Calculated properties

- monoclinic Sb$_2$C$_6$AsF$_9$ (space group Pm): r²SCAN+rVV10 calculated E$_g$ 0.06 eV
- orthorhombic MgTe$_2$O$_5$ (space group Pnma): HSEsol heat of formation -1.52 eV/atom